First-principles data

With RPBE ΔSCF on r2SCAN+rVV10 geometries, we obtain for an F atom (bonded to C; F-C 1.35 Å; one of 2 alike) of intact adsorbed hexafluorobutadiene on bare Ru(0001) (coverage 0.99 per nm²) (remark: its lab check passed, but had no case like this) a core-level F 1s binding energy (from the Fermi level, calibrated to one measured line) of 685.96 eV.
Calculations on O vacancy in amorphous In–Zn–O with a cation ratio In:Zn of 1:5 (averaged across sites, E$_F$ at the CBM, relative to half the O$_2$ energy) with HSE06 hybrid DFT (remark: a learned potential made the glass; not checked against measurements) yield a formation energy (charge +2) of 2.72 eV.
With r2SCAN meta-GGA, we obtain for the N-C pair (N$_{O}$–C$_{Si}$) in α-quartz SiO$_2$ (space group P3$_2$21, No. 154) (charge -1, C1 symmetry, local vibrational mode: the 3rd highest of 4, in a phonon gap) (remark: its lab check passed, but had no case like this; the structure may be metastable in r2SCAN) a harmonic wavenumber of 978 cm-1, a harmonic wavenumber (¹⁵N in place of ¹⁴N at the defect's N) of 976 cm-1 and a harmonic wavenumber (¹³C in place of ¹²C at the defect's C) of 974 cm-1.
With transition-state theory on optB88-vdW//r2SCAN+rVV10, we obtain for the reaction HfCp(NMe2)3 → Hf(C5H5)(NMe2)2* + NMe2* (HfCp(NMe2)3 = (cyclopentadienyl)tris(dimethylamido)hafnium) on (2×1) oxygen-covered W(110) surface (½ ML in threefold sites) (1.13 nm² slab cell, gas phase at 10 Pa) (remark: r2SCAN+rVV10 missed its lab check on sticking probabilities; crowded by its periodic images; no saddle was found; the product can fall back, so it assumes a further step that takes 1 s) a log10 of the net rate per site in s⁻¹, ignoring competing reactions (150 °C) of 3.6, a log10 of the net rate per site in s⁻¹, ignoring competing reactions (250 °C) of -0.9, a log10 of the net rate per site in s⁻¹, ignoring competing reactions (350 °C) of -4.0 and a log10 of the net rate per site in s⁻¹, ignoring competing reactions (450 °C) of -6.2.
Calculations on the band of the rock of CH3 bonded to C (mixed with the C-C stretch of CH3 bonded to C; the 3rd highest in wavenumber of 4 such; 5 modes per cell) at the reacting site after the step Hf(NEtMe)4 → Hf(NEtMe)3* + NEtMe* on Si$_3$N$_4$(0001) (β phase, clean surface) (supercell cross-section 1.5 nm²) with r2SCAN+rVV10 (remark: such values missed their lab check in r2SCAN+rVV10; the product may have lower forms) yield a harmonic wavenumber of the band's lowest mode of 1005 cm-1, a harmonic wavenumber of the band's highest mode of 1070 cm-1, a harmonic wavenumber (as seen by a field normal to the surface) of 1014 cm-1 and a harmonic wavenumber (as seen by a field parallel to the surface) of 1037 cm-1.
With PBE0-D3(BJ), we obtain for the gas-phase reaction BCl2(NEtMe) → BHCl2 + MeN=CHMe a magnitude of the transition state's imaginary frequency of 448 cm-1, a C-H distance in the transition state (breaking bond) of 1.769 Å, a B-N distance in the transition state (breaking bond) of 1.587 Å and a B-H distance in the transition state (forming bond) of 1.270 Å.
With r2SCAN meta-GGA, we obtain for a free-standing (110) nanofilm (thickness 0.44 nm) of Au (space group Fm-3m, No. 225) (3 ML, T = 300 K, I ∥ [1-10]) (remark: not checked against measurements) a ballistic conductance per width (Fermi level shifted by -0.2 eV) of 5.48 G₀/nm, a ballistic conductance per width (Fermi level shifted by -0.1 eV) of 5.58 G₀/nm, a ballistic conductance per width (Fermi level shifted by +0.1 eV) of 5.76 G₀/nm and a ballistic conductance per width (Fermi level shifted by +0.2 eV) of 5.85 G₀/nm.
Calculations on gaseous InCl(OiPr)⁺ (singlet, cation of: chloro(isopropoxo)indium) with ωB97X-D3(BJ) (remark: the ion is at best metastable) yield a In-Cl distance of 2.202 Å, a In-O distance of 1.898 Å and a Cl-In-O angle of 173 degrees.
With r2SCAN-D4/SMD//B3LYP-D4, we obtain for Si-N bond breaking in silicon nitride (modeled by the cluster Si(NH$_2$)$_3$-NHSiH$_3$) by H2O with assistance from 1,2-ethanediamine in aqueous solution (3 additional explicit water molecules, 1 M etchant, associative mechanism) (remark: this method missed its lab check; probably overstates the barrier, as another protonated group would leave first; ωB97M-V's Si-N barriers are far below those from measured etch rates) a Gibbs energy barrier at 25 °C (largest rise from the reactants or any minimum reached first) of 61.9 kJ/mol and a log10 of the Eyring rate per bond in s⁻¹ (25 °C, 1 mol/L of etchant) of 1.9.
Calculations on a Zn atom (bonded to 4 O; 2.27 Å from the defect) at an O vacancy (charge +2; the missing O was bonded to 1 In, 2 Ga and 1 Zn; nearest metals Ga at 1.9 Å, Ga at 2.2 Å, Zn at 2.3 Å, In at 2.7 Å and Ga at 3.0 Å) in amorphous phase of In-Ga-Zn-O with 2:3:1 cation stoichiometry with r2SCAN meta-GGA (remark: such values missed their lab check; a learned potential made the glass) yield a quadrupole coupling C_Q of ⁶⁷Zn of -31.1 MHz and a field-gradient asymmetry η of 0.27.
Calculations on the reaction Si-O + NH3 → Si-NH2 + H-O of one molecule with one Si-O bond in amorphous SiO$_2$ containing one OH for every six silicon atoms (simulated as Si$_{36}$O$_{75}$H$_6$) (lowest identified by screening such bonds) with PBE0-D3(BJ) on r2SCAN+rVV10 geometries (remark: the same calculation in r2SCAN+rVV10 missed its lab check on reaction energies; the glass is a bond-switching model) yield a reaction energy (from the free gas and the empty glass, negative if favourable) of -0.43 eV.
With rev-vdW-DF2, we obtain for the cyclo[CH$_2$CH$_2$CH$_2$CH$_2$CH$_2$CH$_2$](a) → cyclo[CH$_2$CH$_2$CH$_2$CH$_2$CH$_2$CH](a) + H(a) step on a RuAl(100) slab with Al termination a C-H distance in the transition state (breaking bond) of 1.56 Å, a magnitude of the transition state's imaginary frequency (rigid slab) of 1307 cm-1, a net Bader charge on the adsorbate in the transition state of -0.67 e and a zero-point correction to the forward barrier of -0.16 eV.